hexagonal CuBi (space group P6_3/mmc, No. 194), magnesium incorporated on the bismuth sublattice, substitution level 1/16 / PET-OMat-S (machine-learned potential) / substitution energy -0.25 eV
B1 PbTe, arsenic incorporated on the tellurium sublattice, substitution level 1/16 / SevenNet-l3i5 (machine-learned potential) / substitution energy 0.90 eV
trigonal Ge7Si5 (space group P3m1, No. 156), bismuth incorporated on the silicon sublattice (site 4 of 5), substitution level 1/15 / LDA (remark: doubtful: it includes the strain energy of another functional's geometry) / substitution energy 1.38 eV
Ga3Al2As5 (space group Cm), Cd substituting for Ga (site 1 of 3), 1 in 9 / MACE-MPA-0+D3(BJ) (machine-learned potential) / substitution energy 0.97 eV
vacancy-ordered double perovskite Rb2SnBr6, potassium incorporated on the rubidium sublattice, substitution level 1/8 / optB88-vdW (remark: doubtful: it includes the strain energy of another functional's geometry) / substitution energy 0.23 eV
trigonal AlBN2 (space group P3m1, No. 156), germanium incorporated on the aluminum sublattice, substitution level 1/9 / PET-OMat-S (machine-learned potential) / substitution energy 3.10 eV
B1 AlN, gallium incorporated on the aluminum sublattice, substitution level 1/16 / PBEsol / substitution energy 2.68 eV
YAl2 (space group Fd-3m), Lu substituting for Y, 1 in 8 / PBE / substitution energy 0.20 eV